Simulation summary

DFT-r2SCAN predicts that Nb(Zr) in ZrO2 (zirconium oxide) (space group P42/nmc) (on 1 of 8 sublattice sites) has a substitution energy E_sub of 3.32 eV.
DFT-PBE gives Ge(Ga) in Ga1 In2 Te3 (space group P-3m1) (on 1 of 4 sublattice sites) a substitution energy E_sub of 0.30 eV.